Simulation summary

| Compound | Symmetry | Case | expt. | Method | Remark | Result |
|---|---|---|---|---|---|---|
| Ag2TlInS4 | I-4 | - | - | DFT (LDA) | - | calculated energy band gap 0.00 eV |
| A15 Ta | - | - | - | AM05 | - | density of states N(E) averaged over approximately E_F ± 0.2 eV 1.016 states/eV per atom |
| PdCo2GeSi2 | P4/mmm | - | - | MS-PBEl | - | density of states N(E) averaged over approximately E_F ± 0.2 eV 0.342 states/eV per atom; near-E_F spin polarization -7.97 %; largest local spin magnetic moment μ_spin 0.768 μ_B |
| NiPtCoFe | P2/m | -1% biaxial strain in the (100) plane | - | DFT (PBEsol) | - | density of states N(E) averaged over approximately E_F ± 0.2 eV 0.891 states/eV per atom; average band velocity magnitude at E_F 3.284 10⁵ m/s; near-E_F spin polarization -54.48 %; largest local spin magnetic moment μ_spin 2.841 μ_B; energy difference ΔE with respect to the unstrained lattice 3.778 meV atom⁻¹; direction-averaged in-plane stress σ_ip (positive for tension) -4.911 GPa |
| InAl2GaN3As | Pm | - | - | DFT (r2SCAN) | - | mass density 5.164 g cm⁻³; mean nearest-neighbor separation 2.009 Å; a 5.688 Å; b 3.398 Å; c-axis lattice parameter 5.915 Å; angle β between the conventional lattice vectors a and c 90.77 degrees |
| Lu6TeO12 | R-3 | - | - | DFT (PBEsol) | - | atomic volume 12.8 Å3/atom |
| OsCl4 | Cmmm | - | - | HSEsol | - | calculated energy band gap 1.86 eV |
| SnCu8 | I4/mmm | - | - | MS1 | - | atomic volume 12.4 Å3/atom |
| ordered CdSe0.5Te0.5 | Pmmn | - | - | MGGAC | - | density of states N(E) averaged over approximately E_F ± 0.2 eV 0.084 states/eV per atom |
| BiFeO4 | I41/a | at 3 GPa | - | DFT (r2SCAN) | - | a 5.073 Å; c-axis lattice parameter 11.12 Å; mass density 7.630 g cm⁻³; mean nearest-neighbor separation 1.835 Å; shortest Fe–neighbor distance in the first coordination shell 1.753 Å; largest Fe–ligand distance in the first coordination shell 1.753 Å |
| GaFeU | P-62m | +0.8% uniaxial strain along [0001] | - | DFT (r2SCAN) | doubtful | density of states N(E) averaged over approximately E_F ± 0.2 eV 1.270 states/eV per atom; near-E_F spin polarization 48.75 %; largest local spin magnetic moment μ_spin 2.047 μ_B |
| NiRuGe2Si2 | R-3m | - | - | DFT (PBEsol) | - | atomic volume 14.9 Å3/atom |
| Zn3Se2Te | I-4m2 | +3% uniaxial strain along [100], other dimensions held | - | DFT (PBEsol) | - | orientationally averaged effective hole mass (harmonic average) 0.187 m₀; optical transition energy (median) 4.745 eV; energy difference ΔE with respect to the unstrained lattice 6.246 meV atom⁻¹; tension-positive uniaxial stress 2.861 GPa |
| NbHfS4 | P-3m1 | - | - | LDA (VWN) | - | calculated energy band gap 0.00 eV |
| BiSc4Se3 | Pmmm | - | - | hybrid DFT (HSE06) | - | density of states N(E) averaged over approximately E_F ± 0.2 eV 0.451 states/eV per atom; G_H 43.16 GPa; Hill Young's modulus E_H 110.1 GPa; ν_VRH 0.275; longitudinal sound speed in the polycrystalline material 4.840 km s⁻¹; transverse elastic wave velocity in the polycrystal 2.695 km s⁻¹ |
| Mg3PN3 | P63/mmc | at 3 GPa | - | r²SCAN-L | - | atomic volume 12.6 Å3/atom |
| PtCo3B2 | Fmm2 | on the lattice of NiCo3B2 | - | PBEsol+DMFT | - | largest paramagnetic-state d-shell local moment at long times 0.406 μ_B; max. d-shell μ_inst 1.456 μ_B; quasiparticle mass enhancement 1.642 |
| AlInPSb | P-4m2 | - | - | hybrid DFT (HSE06) | doubtful: it includes the strain energy of another functional's geometry | ΔE_f -0.31 eV atom⁻¹ |
| AuCd2InS4 | I-42m | - | - | hybrid DFT (HSE06) | - | calculated E_g^dir 1.149 eV |
| AgAlSiSe4 | I-4 | - | - | v2-sregTM | - | orientationally averaged effective hole mass (harmonic average) 0.935 m₀ |
| Ge2SnS2Te | P-3m1 | - | - | PET-OMAD-S (machine-learned potential) | - | lowest Γ-point phonon frequency excluding acoustic modes (imaginary reported as negative) -68.82 cm^-1 |
| Pd2CuSn | Fm-3m | - | - | DFT (LDA) | - | atomic volume 14.7 Å3/atom |
| SiSb2Te4 | R3m | R3m order with 10% unlike pairs | - | r²SCAN+rVV10 | - | atomic volume 29.7 Å3/atom |
| NiCr4InSe8 | F-43m | +2.25% uniaxial strain along [001], other dimensions held | - | BEEF-vdW | - | calculated energy band gap 0.00 eV |
| trigonal Se | - | +1.5% uniaxial strain along [11-20] | unstrained Se (trigonal, P3121): hole mass 1.4 m_e (density-of-states) | MS2 | doubtful | orientationally averaged effective hole mass (harmonic average) 0.422 m₀ |
| RuAuP | F-43m | - | - | DFT (r2SCAN) | - | bulk elastic modulus 196 GPa |
| PdPtMnTe6 | P312 | - | - | MS-B86bl | doubtful: it includes the strain energy of another functional's geometry | ΔE_f -0.36 eV atom⁻¹ |
| Hf3InC | Cmcm | - | - | hybrid DFT (HSE06) | - | calculated energy band gap 0.00 eV |
| CuAg2PTe4 | I-4 | - | - | DFT (r2SCAN) | - | ΔE_f -0.02 eV atom⁻¹ |
| MgCd3Zn2O6 | Cm | - | - | optB88-vdW | - | conduction-band effective mass 0.12 m₀ |
| Pb2TiCaO6 | P4mm | - | - | DFT (r2SCAN) | - | atomic volume 14.1 Å3/atom |
| ReMo4 | I4/m | - | - | DFT (r2SCAN) | - | atomic volume 15.5 Å3/atom |